Simulation summary

Q: What does r2SCAN give for Sn4Ir4MgLi [Pmm2] (+1.5% biaxial strain in the (001) plane, other dimensions held)?
A: The average nearest-neighbour interatomic distance is 2.694 Å, the shortest Mg–X distance (X in the first shell) is 2.771 Å and the largest Mg–ligand distance in the first coordination shell is 3.265 Å.

Q: What does r2SCAN give for TaZr5Ge4 [P4/m]?
A: The a is 7.083 Å, the lattice parameter c is 3.773 Å, the mass density is 8.136 g/cm³, the average nearest-neighbour interatomic distance is 2.688 Å, the shortest Zr–X distance (X in the first shell) is 2.739 Å and the largest Zr–ligand distance in the first coordination shell is 2.899 Å.

Task: estimate the rSCAN result for ordered Cs2SrCl2I0.5Br1.5 [Amm2].
Answer: photon energy at which the absorption coefficient reaches 10 μm⁻¹ 5.791 eV and n at 193 nm 2.140

Task: estimate the r2SCAN result for V2CoAl [Immm].
Answer: mass density 6.324 g/cm³, average nearest-neighbour interatomic distance 2.463 Å, a 2.898 Å, cell length b 3.977 Å, lattice parameter c 8.558 Å and ⟨d⟩ from the Al site to its 14 NNs 2.692 Å